DFT results

Crystal, Space group, Functional, D_calc [g/cc]
TbInF4, Pmc21, r²SCAN, 5.99